Compound & Symmetry & Case & Method & Remark & Quadrupole coupling eQVzz/h of ¹⁷O [MHz] & Net spin on the atom (in its Voronoi cell) [electrons] \\
\hline
monoclinic HfO$_{2}$ & P2$_{1}$/c, No. 14 & magnesium–tantalum complex (Mg$_\text{Hf}$–Ta$_\text{Hf}$), charge -2, spin 1/2, about C1 symmetry, nucleus: O with 1 Ta at 2.02 Å and 2 Hf at 2.06 to 2.11 Å, 2.02 Å from the atom with the most spin & r2SCAN on HSE06 geometries & - & -1.43 & 0.035 \\
monoclinic ZrO$_{2}$ & P2$_{1}$/c, No. 14 & platinum-on-zirconium substitution (Pt$_\text{Zr}$), charge -3, spin 1/2, about C1 symmetry, nucleus: O with 2 Zr at 1.98 to 2.09 Å and 1 Pt at 2.02 Å, 2.02 Å from the atom with the most spin & r2SCAN on HSE06 geometries & this charge is never the stable one & -3.66 & 0.020 \\